{"formula": "IrCu", "sg": "P4/mmm, #123", "xc": "PBE", "minimum optical phonon frequency ω_min at the Γ point (imaginary modes negative) [cm⁻¹]": 155.3}
{"formula": "MgCdZnS3", "sg": "P3m1", "xc": "MACE-MPA-0 (machine-learned potential)", "minimum optical phonon frequency ω_min at the Γ point (imaginary modes negative) [cm⁻¹]": 49.19}
{"formula": "Mg4SeTe3", "sg": "P-4m2, #115", "case": "+1.5% equibiaxial strain in (100)", "xc": "PBEsol", "minimum optical phonon frequency ω_min at the Γ point (imaginary modes negative) [cm⁻¹]": 42.53}
{"formula": "NbScPb2O6", "sg": "P4/mmm, #123", "xc": "MACE-MPA-0+D3(BJ) (machine-learned potential)", "minimum optical phonon frequency ω_min at the Γ point (imaginary modes negative) [cm⁻¹]": -191.5}
{"formula": "NbZnLaSrO6", "sg": "F-43m, #216", "xc": "MACE-MPA-0+D3(BJ) (machine-learned potential)", "minimum optical phonon frequency ω_min at the Γ point (imaginary modes negative) [cm⁻¹]": -241.4}
{"formula": "FeLaSi", "sg": "P4/nmm, #129", "case": "+1% [110] uniaxial strain", "xc": "MACE-MPA-0 (machine-learned potential)", "minimum optical phonon frequency ω_min at the Γ point (imaginary modes negative) [cm⁻¹]": 82.04}
{"formula": "L12 Pt3Sn", "sg": "Pm-3m", "xc": "PBE", "minimum optical phonon frequency ω_min at the Γ point (imaginary modes negative) [cm⁻¹]": 83.54}
{"formula": "In4PAs2Sb", "sg": "P3m1, #156", "xc": "PBEsol", "minimum optical phonon frequency ω_min at the Γ point (imaginary modes negative) [cm⁻¹]": 26.01}
{"formula": "MgBaOS", "sg": "Cmcm, #63", "xc": "r2SCAN", "minimum optical phonon frequency ω_min at the Γ point (imaginary modes negative) [cm⁻¹]": 61.70, "mean electronic dielectric constant ε∞": 4.099, "polarization-averaged long-wavelength refractive index": 2.025}
{"formula": "MoSnSrO6", "sg": "P312, #149", "xc": "PBEsol", "minimum optical phonon frequency ω_min at the Γ point (imaginary modes negative) [cm⁻¹]": 57.34, "mean electronic dielectric constant ε∞": 4.595, "polarization-averaged long-wavelength refractive index": 2.144, "birefringence (ne − no)": -0.389}
{"formula": "orthorhombic Ca2Si", "sg": "Pnma, #62", "case": "shear strain of +3.6% between the [100] and [010] directions", "xc": "PET-OMAD-S (machine-learned potential)", "minimum optical phonon frequency ω_min at the Γ point (imaginary modes negative) [cm⁻¹]": 94.50}
{"formula": "Ag2Li7N3", "sg": "R-3m, #166", "xc": "MACE-MPA-0+D3(BJ) (machine-learned potential)", "minimum optical phonon frequency ω_min at the Γ point (imaginary modes negative) [cm⁻¹]": -196.5}
{"formula": "MoSSe", "case": "two-dimensional structure, +2.4% uniaxial strain along the shortest lattice vector", "xc": "Stillinger-Weber (force field)", "minimum optical phonon frequency ω_min at the Γ point (imaginary modes negative) [cm⁻¹]": 200.6}
{"formula": "V3PdCu3Mg", "sg": "P4mm", "xc": "PET-MAD-S 1.6 (machine-learned potential)", "minimum optical phonon frequency ω_min at the Γ point (imaginary modes negative) [cm⁻¹]": 112.9}
{"formula": "AuCs2PCl6", "sg": "P4/mmm, #123", "xc": "PET-OMAD-S (machine-learned potential)", "minimum optical phonon frequency ω_min at the Γ point (imaginary modes negative) [cm⁻¹]": -145.6}
{"formula": "L12 Ni3Fe", "sg": "Pm-3m, #221", "xc": "SevenNet-0 (machine-learned potential)", "minimum optical phonon frequency ω_min at the Γ point (imaginary modes negative) [cm⁻¹]": 193.1}
{"formula": "SnZrBa2O6", "sg": "Fm-3m, #225", "case": "shear strain of +3.6% between the [001] and [110] directions", "xc": "r2SCAN", "minimum optical phonon frequency ω_min at the Γ point (imaginary modes negative) [cm⁻¹]": 69.47, "mean electronic dielectric constant ε∞": 4.279, "polarization-averaged long-wavelength refractive index": 2.069}
{"formula": "ZnSiO3", "sg": "Imm2", "case": "started as Imm2", "xc": "MACE-MPA-0 (machine-learned potential)", "minimum optical phonon frequency ω_min at the Γ point (imaginary modes negative) [cm⁻¹]": 100.9}
{"formula": "GeMoCSn", "sg": "P3m1, #156", "xc": "SevenNet-l3i5 (machine-learned potential)", "minimum optical phonon frequency ω_min at the Γ point (imaginary modes negative) [cm⁻¹]": 32.90}
{"formula": "ScGaN2", "sg": "R-3m", "case": "on the lattice of ScInN2", "xc": "r2SCAN", "minimum optical phonon frequency ω_min at the Γ point (imaginary modes negative) [cm⁻¹]": -48.27, "mean electronic dielectric constant ε∞": 9.006, "polarization-averaged long-wavelength refractive index": 3.001}
{"formula": "SrCaO4", "sg": "I422, #97", "case": "-1.5% [001] uniaxial strain", "xc": "r2SCAN", "minimum optical phonon frequency ω_min at the Γ point (imaginary modes negative) [cm⁻¹]": 171.5}
{"formula": "w-InN", "case": "under 3 GPa", "xc": "PBEsol", "minimum optical phonon frequency ω_min at the Γ point (imaginary modes negative) [cm⁻¹]": 82.14}
{"formula": "Nb2S5", "sg": "I4/mmm, #139", "xc": "MACE-MPA-0 (machine-learned potential)", "minimum optical phonon frequency ω_min at the Γ point (imaginary modes negative) [cm⁻¹]": -94.29}
{"formula": "SnHgCdTe4", "sg": "I-4, #82", "xc": "PET-OMat-S (machine-learned potential)", "minimum optical phonon frequency ω_min at the Γ point (imaginary modes negative) [cm⁻¹]": 34.56}